[PBE0-D3(BJ)//ωB97X-D3(BJ)] the gas-phase dissociative electron attachment e⁻ + BCl → B⁻ + Cl (remark: not checked against measurements): thermochemical onset at 0 K = 4.78 eV
[r2SCAN-D4//ωB97X-D3(BJ)] dissociative ionization of gaseous Cu(OAc)2 to Cu(OAc)⁺ + OAc + 2e⁻ by electron impact (remark: not checked against measurements): thermochemical onset at 0 K = 11.86 eV
[r2SCAN] a-InGaZnO4 (low density, 5.24 g/cc), O atom (bonded to 2 Ga and 1 Zn; 3.50 Å from the defect) at an O vacancy holding one H (charge -1; as H on metal; the missing O was bonded to 1 In and 2 Zn; nearest metals Zn at 1.9 Å, In at 2.4 Å, Zn at 2.8 Å, Ga at 3.2 Å and Ga at 3.4 Å) (remark: such values missed their lab check; a learned potential made the glass; metals trap two of the electrons, and in HSE06 such forms are almost never as stable as charge +1): ¹⁷O QCC (C_Q) = 5.90 MHz, asymmetry parameter of the nuclear quadrupole interaction = 0.37
[optB88-vdW//rev-vdW-DF2] the reaction Al(CH3)3Cl* + WOCl3* → Al(CH3)2Cl* + WO(CH3)Cl3* on W(110) (remark: this method puts whole depositions too far uphill; a bond is so stretched that an adsorbate may be little more than its pieces): reaction energy for separately adsorbed reactants and products = 0.81 eV